Task: estimate the PBE+U result for barium europium cadmium oxide (Ba2EuCd3O6) (No. 182).
Answer: unit cell dimension a 6.707 angstrom and c 12.75 angstrom